Formula, Space group, Method, net magnetic moment μ [μB per atom]
CrNb2Te2Se4, No. 1, r2SCAN+rVV10, 0.0